rutile TiO2 with 1 Ti replaced by Mg and 1 oxygen vacancy in a supercell of 8 formula units, most stable configuration found, (110)-oriented film coherently strained on MoO2, P1 symmetry, ideal rutile axes with a ≤ b by GGA-PBEsol (remark: not checked against measurements; for one orientation of the dopants) -> lattice constant a 4.787 Å, lattice constant b 4.799 Å, lattice constant c 2.774 Å, volume per formula unit 31.86 Å³, largest deviation of a cell angle from 90° 0.4 degrees
Hf-substituted wurtzite Al0.75Sc0.25N (cation-site fraction 12.5%) with compensating cation vacancies (cation-site fraction 4.17%), zero external stress, random alloy modelled by one Al28Sc12Hf6N48 SQS by r²SCAN (remark: not checked against measurements) -> lattice constant a 3.333 Å, lattice constant c 4.855 Å
wurtzite-type ZnO with lithium substituted on 8.33% and indium on 8.33% of the cation sites, zero external stress, random alloy modelled by one Zn40Li4In4O48 SQS by r²SCAN (remark: not checked against measurements) -> lattice constant a 3.267 Å, lattice constant c 5.190 Å
hexagonal LiCaSn (P-6m2, no. 187) by r²SCAN -> lattice constant a 4.903 Å, lattice constant c 10.814 Å